Simulation summary

According to r2SCAN, CoPdTe$_{4}$ (P2/m, monoclinic) (remark: doubtful: it includes the strain energy of another functional's geometry) has a formation energy of -0.23 eV/atom.